Computed values

According to HSE, Nb on W's site beside N on S's site in free-standing monolayer 2H-WS2 (remark: not checked against measurements) has a formation energy when neutral (from bcc Nb, N2 gas, bcc W and α-S) of 1.15 eV.
According to ωB97X-D3(BJ), gaseous WCl5(NH2)⁺ (doublet, cation of: amidopentachlorotungsten) has a shortest center-to-ligand W-Cl distance of 2.184 Å, a longest centre–ligand distance r$_{max}$(W–Cl) of 2.252 Å, a R_W–N of 2.224 Å, a smallest ∠(Cl–W–Cl) of 89 deg, a widest angle at tungsten between two W–Cl bonds of 165 deg and a Cl-W-N bond angle (min.) of 80 deg.
According to transition-state theory on ωB97M-V//r2SCAN+rVV10, tricarbonyl(cycloheptatriene)molybdenum adsorbed on a full inhibitor layer of acetylacetone (enol) (bound by Hacac + OH* → C5H7O2* + H2O; 3.6 per nm²), less one molecule per cell, on amorphous Al2O3 with 7.2 OH per nm² (1.11 nm² cell, gas at 10 Pa) (remark: not checked against measurements; one patch of a glass that a learned potential made; the slab has a lower form; with estimated vibrations) has a log₁₀ of the equilibrium fractional surface coverage of the undissociated molecule at 250 °C, reactions excluded of -7.1.
At the RPBE//r2SCAN+rVV10 level, the reaction SiH2Cl2(g) → SiHCl2* + H* (dissociative adsorption) at the two atoms of one dimer (bare Si and bare Si) on clean Si0.25Ge0.75(001)-2×1 (2.51 nm² cell) (remark: not checked against measurements; one random arrangement of the alloy) shows an adsorption energy of the reactant before it reacts (negative values mean binding) of 0.30 eV and a reaction energy with the separated reactants as the zero of energy, to the product of -1.57 eV.
At the RPBE on rescaled PBEsol geometries level, the [1$\bar{2}$10] step (for a miscut toward (10$\bar{1}$0)) on the (10$\bar{1}$1) surface of Ru (ruthenium) (P6$_3$/mmc) (unreconstructed, terrace ending in a close pair of planes, one layer high, from the vicinal (40-43) surface with terraces 18.2 Å wide, second lowest-energy edge termination in PBEsol, whose least coordinated atom is Ru with 6 neighbours) (remark: such dipoles came out smaller than the few measured ones) shows a step-induced dipole moment μ per edge repeat (μ > 0 lowers the work function) of 0.295 D.
At the PBE0-D3(BJ)//ωB97X-D3(BJ) level, the gas-phase ion-pair formation e⁻ + In(EtCp)Me2 → InMe2⁺ + EtCp⁻ + e⁻ (remark: not checked against measurements) shows a thermodynamic threshold (T = 0 K) of 6.66 eV.
According to LAK on r2SCAN geometries, an H atom (neighbours In at 2.23 Å (which has 5 O); nearest O at 1.76 and 2.51 Å; H at 2.27 Å) at an O vacancy holding two H (charge +1; as two H on metals; the missing O was bonded to 2 In, 1 Ga and 1 Zn; nearest metals Ga at 1.7 Å, Zn at 2.0 Å, In at 2.6 Å, In at 2.9 Å and Ga at 3.1 Å) in InGaZnO$_4$ (amorphous, low density, 5.53 g/cm³) (remark: a learned potential made the glass; the structure isn't a minimum in HSE06; this form is never the stable one in HSE06) has a s-channel spin population in the atom's projector augmented-wave sphere of 0.235 electrons.
At the harmonic transition-state theory on r2SCAN+rVV10//rev-vdW-DF2 level, the reaction Al(CH3)2(Cp)* → Al(CH3)(Cp)* + CH3* on Al-terminated θ-CuAl2(001) (remark: the same calculation in rev-vdW-DF2 missed its lab check on barriers) shows a log10 of the forward rate coefficient in s⁻¹ at 200 °C of 11.1, a log10 of the forward rate coefficient in s⁻¹ at 300 °C of 11.5, a log10 of the forward rate coefficient in s⁻¹ at 400 °C of 11.7 and a log10 of the reaction probability per gas-surface collision at 300 °C of 0.0.
At the PBEsol ΔSCF on r2SCAN+rVV10 geometries level, a Si atom (in Cl2HOSi; bonded to O and 2 Cl, and to O of the surface) of the adsorbed product of the step O-SiCl3* + H2O → O-SiCl2(OH)* + HCl (earlier: SiCl4 binds at O-H and loses Cl as HCl) on amorphous SiO2 with 4.1 OH per nm² (coverage 0.69 per nm²) (remark: its lab check passed, but had no case like this; one small patch, and a learned potential made the glass; the surface is metastable, as it has a lower form; the product may have lower forms) shows a Si 2p3/2 binding energy (referenced to the vacuum level of the adsorbate-free surface, calibrated to one measured line) of 108.84 eV and a ΔBE(Si 2p3/2) vs. the substrate peak of 0.25 eV.
At the DFT-LDA level, a rutile TiO$_2$ supercell (8 formula units) containing 1 oxygen vacancy and 1 Mg substituting for Ti (lowest arrangement found, (101) film clamped to the lattice of MoO2, space group P1) (remark: not checked against measurements; for one orientation of the dopants) shows an elastic strain energy relative to the stress-free state of 75.4 meV per formula unit, a ½(σ$_{11}$ + σ$_{22}$) in the film plane (positive when tensile) of 9.4 GPa, an in-plane strain ε$_∥$ applied via the basal lattice parameter (> 0 for tension) of 5.46 % and an in-plane film strain due to the mismatch in c (positive if tensile) of -6.57 %.
At the CCSD(T)//PBE0-D3(BJ) level, the gas-phase reaction GaEt3(OH2) → GaEt3 + H2O shows a ΔH$_{diss}$(298 K) of the bond of 37.5 kJ/mol.
At the transition-state theory on HSE06-D3(BJ)//r2SCAN+rVV10 level, the reaction [C5H13O2Si]* + Ru(tmm)(CO)3 → [C5H13O2Si]Ru(tmm)(CO)2* + CO (Ru(tmm)(CO)3 = tricarbonyl(trimethylenemethane)ruthenium) at a full inhibitor layer of trimethoxy(propyl)silane (bound by Si(nPr)(OMe)3 + H* → SiC5H13O2* + CH4O; 2.3 per nm²), less one molecule per cell, on hydroxylated m-ZrO$_2$($\bar{1}$11) surface (4.5 bridging OH/nm²) (1.33 nm² cell, gas at 10 Pa) (remark: not checked against measurements; from a constrained structure, not a true saddle; with estimated vibrations) shows a log10[k(250 °C)/s⁻¹] for the adsorbed precursor state reacting of -23.5.
At the LAK on r2SCAN geometries level, an O vacancy (charge +1; the missing O was bonded to 2 Ga and 1 Zn; nearest metals Ga at 1.6 Å, Zn at 1.9 Å, Ga at 2.5 Å, Ga at 3.0 Å and In at 3.5 Å) in a-In–Ga–Zn–O with cation ratio In:Ga:Zn = 1:3:2 (remark: not checked against measurements; a learned potential made the glass; it may ionize in a larger cell; this form is never the stable one in HSE06) shows a second-moment width √M$_2$ of the full In, Ga and H ESR hyperfine envelope of 115.8 mT, a standard deviation σ of the entire In, Ga and H hyperfine pattern in ESR after removing the nucleus with the largest contribution of 33.9 mT and an effective fraction of the ~170-atom cell over which the spin is delocalised (participation ratio) of 0.034.
According to RPBE + defect scattering theory, MoAl$_5$ (R$\bar{3}$c) (remark: not checked against measurements; this defect holds the excess only below a site fraction of about 9e-05 at 400 °C; may not be converged with the cell's size) has a Δρ₀ per at% excess Mo, constitutional vacancies on the 18e Al sublattice, dilute limit of 69.0 μΩ cm.
At the ωB97X-D3(BJ) level, the transition state of the gas-phase abstraction Cu(iPr-amd) + CH3 → Cu(CH3CH(CH3)NC(CH3)NC(CH3)CH3) + CH4 (doublet path; iPr-amd: N,N'-diisopropylacetamidinate) shows a breaking C–H bond length of 1.49 Å, a Mayer bond order (MBO) of the C–H bond being broken of 0.36, a d(C–H) of the forming bond of 1.55 Å and a Mayer bond order between the bond-forming C and H atoms of 0.33.
According to DD-RSH-CAM + a hydrogenic model with r2SCAN's band mass, the Al interstitial in Si (silicon) (remark: a lower state may be missing; this method missed its lab check) has a trap level E$_t$ − E$_v$ (+/0) of 1.06 eV and a trap depth E$_c$ − E$_t$ (+/0) of 0.03 eV. When Si (Fd-3m) is measured, the defect level above the valence band is 0.17 eV (for Al, donor, interstitial, after irradiation).
According to harmonic transition-state theory on r2SCAN+rVV10//rev-vdW-DF2, F atom transfer from adsorbed SiH$_3$F to the Si-terminated TaSi$_2$(10$\bar{1}$2) surface, leaving SiH$_3$* (remark: the same calculation in rev-vdW-DF2 missed its lab check on barriers) has a log10 of the forward rate coefficient in s⁻¹ at 200 °C of 7.0, a log10 of the forward rate coefficient in s⁻¹ at 300 °C of 8.0, a log10 of the forward rate coefficient in s⁻¹ at 400 °C of 8.7, a base-10 logarithm of the per-site reverse rate constant in s⁻¹ at 300 °C and unit coverages of 7.8 and a log10 of the reaction probability per gas-surface collision at 300 °C of -0.1.
At the ωB97M-V//r2SCAN+rVV10 level, the reaction Zr* + 4 F* + Sn(acac)2(g) → ZrF3(acac)(g) + SnF(acac)(g) at the added Zr atom (originally bonded to 6 F) on β-ZrF$_4$(100) with one additional formula unit of ZrF$_4$ (1.54 nm² cell) (remark: r2SCAN+rVV10 missed its lab check on which materials etch) shows an overall energy of reaction per atom etched of 1.60 eV.
At the r2SCAN+rVV10 level, polar orthorhombic (Pca21) Hf$_{0.5}$Zr$_{0.5}$O$_2$ with Mg on 3.12% of the cation sites and compensating vacancies on 1.56% of the O sites (clamped to the polar phase's (001) plane at -3% biaxial strain, in its own lowest orientation, one quasi-random Zr16Hf15MgO63 cell) (remark: not checked against measurements) shows a ΔE relative to the polar Pca2_1 film of -61.9 meV per formula unit.
According to HSE06 on r2SCAN geometries, an Ge atom dissolved interstitially in amorphous Al$_2$O$_3$ (charge +1, Fermi level at mid-gap, mean over cells' lowest sites) (remark: not checked against measurements; a learned potential made the glass) has a solution energy (atomic Ge reference) of -1.47 eV.
According to transition-state theory on r2SCAN+rVV10, the reaction [C6H6N]* + HfCl4 → Cl* + [C6H6N]HfCl3 at a full inhibitor layer of aniline (bound by aniline + OH* → C6H6N* + H2O; 2.7 per nm²) on amorphous MoO3 with 4.1 OH per nm² (a model of molybdenum's native oxide) (1.46 nm² cell, gas at 10 Pa) (remark: not checked against measurements; from a constrained structure, not a true saddle; one patch of a glass that a learned potential made; the products lie above the transition state; with estimated vibrations) has a log10 of the attempt frequency for reaction from the adsorbed state in s⁻¹ at 250 °C of 13.1 and a log10[k(250 °C)/s⁻¹] for the adsorbed precursor state reacting of -2.2.
At the transition-state theory on optB88-vdW//r2SCAN+rVV10 level, the reaction Hf(NMe2)4 → C8H23HfN4* + H* (by C-H scission; Hf(NMe2)4 = tetrakis(dimethylamido)hafnium) at a full inhibitor layer of C6H6 (bound by C6H6 → C6H5* + ½ H2; 2.7 per nm²), less one molecule per cell, on bare (110) face of tungsten (1.48 nm² cell, gas at 10 Pa) (remark: not checked against measurements; with estimated vibrations) shows an Arrhenius activation energy E$_a$ with the adsorbed state as initial state, T = 250 °C of 0.48 eV, a log10[k(250 °C)/s⁻¹] for the adsorbed precursor state reacting of 8.5, a log10 of the back-reaction rate constant in s⁻¹ at 250 °C of 0.9 and a log10 of the fraction of impinging molecules that react at 250 °C of -4.0.
At the PBE0-D3(BJ)//ωB97X-D3(BJ) level, the gas-phase dissociative electron attachment e⁻ + B(OiPr) → B⁻ + OiPr (remark: not checked against measurements) shows a thermodynamic threshold (T = 0 K) of 5.74 eV.
According to RPBE ΔSCF on r2SCAN+rVV10 geometries, a surface Rh atom (bonded to 9 Rh, and to S of the adsorbate; 0.1 Å above the adsorbate-free surface's top heavy atom; one of 2 alike) beside reacted EtSH (split into C2H5S (on Rh) and H (on Rh)) on adsorbate-free Rh (111) facet (coverage 1.01 per nm²) (remark: its lab check passed, but had no case like this; other products may be lower) has a binding energy of the Rh 3d5/2 photoemission line (zero at the Fermi level, calibrated using one measured line) of 307.03 eV and a ΔBE(Rh 3d5/2) vs. the substrate peak of -0.19 eV.